Computed values

With r²SCAN+rVV10, we obtain for a CaTiO3-based perovskite alloy with 2 Ba on the Ca sublattice and 2 Hf on the Ti sublattice per 8 formula units (one SQS, cell shape and volume relaxed to zero stress, space group Cc) (remark: not checked against measurements) a mean bond length of Hf of 2.061 Å, a shortest bond of Hf of 2.020 Å, an effective coordination number of Hf of 6, a largest displacement of Hf from its ideal site of 0.11 Å and a largest displacement of O from its ideal site of 0.54 Å.